Ti2NbMoAl12 (Pmmm) was studied in PBEsol, where its cell length a equals 3.803 Å, its lattice parameter b equals 7.604 Å and its lattice constant c equals 8.511 Å. Within PBE+D3(BJ), Bi2Sb2Se3Te3 (Pm, #6) is found to have a cell length a of 7.272 Å, a lattice parameter b of 4.200 Å, a lattice constant c of 10.00 Å, a D_calc of 7.177 g/cm^3, a mean NN distance of 2.942 Å and a lattice angle β of the conventional cell of 104.0 deg. Within PBEsol, Cd substituting for In (site 1 of 3) in InGaTe2 (Pm) (8.33% Cd) is found to have a cell length a of 7.283 Å, a lattice parameter b of 4.281 Å, a lattice constant c of 10.30 Å, a mean dopant–neighbour distance over the 6 closest atoms of 2.989 Å and a relative change in mean atomic volume of -0.333 %. ferroelectric orthorhombic HfO2 was studied in PBE, where its cell length a equals 5.288 Å, its lattice parameter b equals 5.069 Å and its lattice constant c equals 5.100 Å. La_Mg (site 2 of 3) in MgZnO2 (Cm, #8) (1 of 6 replaced) was studied in PBEsol, where its cell length a equals 17.10 Å, its lattice parameter b equals 3.348 Å, its lattice constant c equals 5.302 Å, its mean dopant–neighbour distance over the 4 closest atoms equals 2.253 Å and its relative change in mean atomic volume equals 6.632 %. Mg_Ga in zinc-blende GaN (F-43m, #216) (1 of 16 replaced) was studied in PBEsol, where its cell length a equals 4.508 Å, its mean dopant–neighbour distance over the 4 closest atoms equals 2.041 Å and its relative change in mean atomic volume equals 0.772 %. WSSe (P3m1, #156) was studied in PBE+D3(BJ), where its cell length a equals 3.214 Å and its lattice constant c equals 24.94 Å. Bi_Si in SnSiS2Se2 (C2, #5) (+3% biaxial strain in the (001) plane ({110} in the parent tetragonal cell), 1/5 doping) was studied in PBEsol, where its cell length a equals 8.186 Å, its lattice parameter b equals 9.732 Å, its lattice constant c equals 5.742 Å, its mean dopant–neighbour distance over the 4 closest atoms equals 2.662 Å and its relative change in mean atomic volume equals 1.858 %. Within PBEsol, SrInAl2Sb (P3m1, #156) is found to have a cell length a of 4.520 Å and a lattice constant c of 7.813 Å. Within rev-vdW-DF2, I_Te (site 3 of 3) in WMoSTe3 (P3m1, #156) (8.33% I-doped) is found to have a cell length a of 3.440 Å, a lattice constant c of 13.58 Å, a mean dopant–neighbour distance over the 3 closest atoms of 2.756 Å and a relative change in mean atomic volume of -0.300 %. SnSi7C8 (Pm) was studied in PBE, where its cell length a equals 5.479 Å, its lattice parameter b equals 3.159 Å and its lattice constant c equals 10.36 Å. Within PBE, O_N (site 3 of 4) in alpha-Si3N4 (1 of 16 replaced) is found to have a cell length a of 7.833 Å, a lattice constant c of 5.710 Å, a mean dopant–neighbour distance over the 3 closest atoms of 1.921 Å and a relative change in mean atomic volume of 1.384 %. rhombohedral LaGaO3 was studied in PBEsol, where its cell length a equals 5.526 Å, its lattice constant c equals 13.28 Å, its D_calc equals 7.282 g/cm^3, its mean NN distance equals 2.060 Å and its mean interatomic distance between gallium and its 6 nearest neighbouring atoms equals 1.975 Å. Experiment gives it a = 5.579, c = 13.54 Å (high-temperature, LaAlO3 type, high-temperature phase, hexagonal axes). Experiment gives LaGaO3 (perovskite, Pnma) a density of 7.208 g/cm³ (from unit-cell volume). Pb_In in Sc3InGa2N6 (Cm, #8) (1 of 4 replaced) was studied in PBEsol, where its cell length a equals 16.20 Å, its lattice parameter b equals 3.158 Å, its lattice constant c equals 5.444 Å, its mean dopant–neighbour distance over the 6 closest atoms equals 2.374 Å and its relative change in mean atomic volume equals 1.294 %. Within r²SCAN, Cd_Al (site 3 of 4) in kyanite (Al2SiO5) (1 of 8 replaced) is found to have a cell length a of 5.691 Å, a lattice parameter b of 7.248 Å, a lattice constant c of 7.986 Å, a mean dopant–neighbour distance over the 6 closest atoms of 2.157 Å and a relative change in mean atomic volume of 5.442 %. Fe_Rh (site 2 of 3) in Ru7Rh3 (P3m1, #156) (16.7% Fe-doped) was studied in PBEsol, where its cell length a equals 2.687 Å.